Calculated properties

formula & case & method & remark & result \\
\hline
fluorosilicate glass (SiOF) with 7% F (modelled as Si36F8O68) & reaction Si-O + H2S → Si-SH + H-O of one molecule with one Si-O bond, at one 1.62 Å bond picked for a low transition state, with the attacked Si bonded to 1 F and 3 O, and the leaving O to 2 Si at an angle of 122° to the bond & PBE0-D3(BJ) on r²SCAN+rVV10 geometries & the same calculation in r2SCAN+rVV10 missed its lab check on reaction energies; the glass is a bond-switching model & energy of reaction from the separated gas molecule and glass, negative when energetically favored 0.61 eV \\
clean InP(110) & surface In atom (bonded to 3 P, and to O of the adsorbate; 0.5 Å below the adsorbate-free surface's top heavy atom) beside intact adsorbed HCOOH, θ = 0.68 nm⁻² & PBEsol ΔSCF on r²SCAN+rVV10 geometries & its lab check passed, but had no case like this; its calibration, in a metal, may not carry over & In 3d5/2 binding energy (referenced to the vacuum level of the adsorbate-free surface, calibrated to one measured line) 449.25 eV \\
protolysis of CpRh(C2H4)2 by CH$_3$CH$_2$OH in the gas phase, giving Rh(CH$_3$CH$_2$O)(C$_2$H$_4$)$_2$ and cyclopentadiene & - & ωB97M-V//ωB97X-D3(BJ) & this method missed its lab check on transition metals' reaction enthalpies & reaction enthalpy ΔH$_r$ (298 K) 164.2 kJ mol⁻¹; ΔG of reaction at 100 °C and 1 bar 162.1 kJ mol⁻¹; ΔG of reaction at 200 °C and 1 bar 161.9 kJ mol⁻¹; ΔG of reaction at 300 °C and 1 bar 161.7 kJ mol⁻¹; ΔG of reaction at 400 °C and 1 bar 161.7 kJ mol⁻¹ \\
pyridine adsorbed on diamond(111), with one H on each top C atom & coverage 1.14 per nm², intact & r²SCAN+rVV10 & not checked against measurements & adsorption energy (negative if bound) -0.42 eV \\
SiHI2 adsorbed on Si-terminated IrSi(011) (axes b < a < c) precovered with 2.5 CH2CHCH2 per nm² & supercell area of 1.57 nm² & RPBE//rev-vdW-DF2 & the same calculation in rev-vdW-DF2 missed its lab check on clean surfaces; the layer rearranges into a higher form than its reference, and a lower one may exist; an adsorbed state may be short-lived & coverage-induced change in adsorption energy from the clean surface (positive if weaker) 0.69 eV \\
amorphous ternary oxide containing indium and gallium in a mole ratio of 3 to 1 & In atom (bonded to 6 O; 3.28 Å from the defect) at interstitial H (charge -1; as H on metal; nearest metals Ga at 1.7 Å, In at 2.3 Å, Ga at 2.9 Å, Ga at 3.2 Å and In at 3.3 Å) & DFT (r2SCAN) & not checked against measurements; a learned potential made the glass; usually not the lowest form at this charge; without the cell's charged background, about 0.2 eV higher per unit of positive charge; with the core hole its sign may differ & initial-state In 1s core-level binding energy shift relative to the In average in the defect-free film 0.08 eV; initial-state chemical shift of the In 1s XPS binding energy from the same atom's defect-free value 0.20 eV \\
m-ZrO$_2$ (-111) slab in vacuum (P21/c, 6 cation layers) & clean surfaces, 2 Ga substituting for Zr and 1 O vacancy per 44 Å² cell, dopants in the central layers & PBEsol on r²SCAN+rVV10 geometries & not checked against measurements & doping energy per Ga atom, β-Ga$_2$O$_3$ source and m-ZrO$_2$ sink 1.223 eV per Ga; magnitude of the change in the vacuum-level step ΔE$_{vac}$ due to doping 0.09 eV \\
product complex (PC) for the ligand exchange WHCl$_4$(g) + AlH$_3$(g) → WH$_2$Cl$_3$(g) + AlH$_2$Cl(g) & calculated as a doublet & ωB97X-V & - & tungsten–chlorine distance for the bond that the reaction cleaves 4.39 Å; W–Cl Mayer BO (bond cleaved in the reaction) 0.00; aluminum–hydrogen distance for the bond that the reaction cleaves 3.07 Å; Al–H Mayer BO (bond cleaved in the reaction) 0.00; W–H distance (bond formed in the reaction) 1.67 Å; tungsten-hydrogen bond order from Mayer analysis for the bond that the reaction forms 0.95 \\
m-hafnium oxide & (H$_\text{i}$–Sn$_\text{Hf}$) defect complex, N↑ − N↓ equivalent to 1 μB at q = 0 and 0 μB at q = -1, higher-lying local minimum at q = -1 & DD-r²SCAN & one charge is never the lowest (negative U) & (-1/0) thermodynamic transition level above the valence band edge 4.60 eV; (-1/0) thermodynamic transition level below the conduction band edge 1.98 eV \\
amorphous oxide with a metal composition of In:Ga:Zn = 5:1:3 & O atom (neighbours Ga at 1.80 Å (which has 4 O), In at 2.18 Å (6 O), In at 2.19 Å (6 O)), pristine, quenched model 6 & DFT (r2SCAN) & not checked against measurements; a learned potential made the glass & initial-state O 1s core-level binding energy shift relative to the O average in the defect-free film 0.12 eV \\
β-gallium oxide & Se$_\text{O}$ defect, O site (CN = 3, two octahedral Ga neighbors), charge state 0 & PBEsol (partly with r²SCAN force constants) + T-matrix & not checked against measurements & lowest phonon scattering resonance frequency (sharp or broad) from phase-shift analysis 3.2 THz \\
InGaZnO$_4$ (amorphous, quench rate = 3 K/ps) & O atom (neighbours Ga at 1.90 Å (which has 4 O), Ga at 2.02 Å (5 O), In at 2.03 Å (4 O), Zn at 2.36 Å (5 O)), quenched structure 5, no defects, broadening of 1 eV, energy axis shifted so the ZnO peak matches experiment & LAK with a full core hole on r²SCAN geometries & not checked against measurements; a learned potential made the glass & maximum cross-section σ$_{max}$ of the 1st of 2 O K-edge absorption peaks 1.09 Mb; σ$_{abs}$ at O K-edge peak 2 of 2 0.55 Mb \\